Simulation summary

r2SCAN gives the iron palladium sulfide FePdS2 [P-6m2, #187] (-3% [0001] uniaxial strain, lateral dimensions fixed) a magnetic moment per atom of 0.61 μ_B/atom.

HSE06 gives Cd4Be3S6Se [R3m, #160] a calculated direct gap Eg,dir of 1.840 eV.